formula  case  method  remark  energy relative to the bulk monoclinic (P21/c) phase and free H2O at 0 K [meV per cation]
vacuum-separated ZrO2 (-101) slab containing 8 cation layers and constructed from the monoclinic structure (space group P21/c)  surface loading of 4 H2O for every 35 Å² of each face  LDA on r2SCAN+rVV10 geometries  not checked against measurements  -299.5